Simulation summary

Calculations on In_As in the vicinity of the HfO2/InAs(001) (In-terminated) interface (5.0 Å into the InAs from interface 2, the lower cation-terminated (001) face of InAs against HfO2, at a site bonded to 4 In) with r2SCAN (remark: one site in one model; one charge is only metastable; the same calculation in HSE06 missed its lab check) yield a (+2/+1) charge transition level above the VBM of InAs of -0.27 eV, a (+1/0) charge transition level above the VBM of InAs of 0.01 eV, a (0/-1) charge transition level above the VBM of InAs of 0.29 eV and a (-1/-2) charge transition level above the VBM of InAs of 0.62 eV.